Simulation summary

With r2SCAN, we obtain for cesium graphite (CsC8) [P6/mmm, hexagonal] a magnetic moment of 0.0 Bohr magnetons per atom.